diamond cubic Si (Fd-3m), sulfur-vacancy complex, ground-state configuration in each charge state / DD-r2SCAN / relaxation volume (charge +1, Fermi level at the valence band top): -14.5 Å³ / relaxation volume (charge +1, Fermi level at the conduction band bottom): -17.3 Å³ / slope of the formation energy with tensile biaxial strain in the (001) plane (charge +1, Fermi level at the valence band top, minimum over orientations): 63 meV/% / slope of the formation energy with tensile biaxial strain in the (001) plane (charge +1, Fermi level at the valence band top, maximum over orientations): 214 meV/% / slope of the formation energy with tensile strain under uniaxial stress along [110] (charge +1, Fermi level at the valence band top, minimum over orientations): -18 meV/% / slope of the formation energy with tensile strain under uniaxial stress along [110] (charge +1, Fermi level at the valence band top, maximum over orientations): 218 meV/%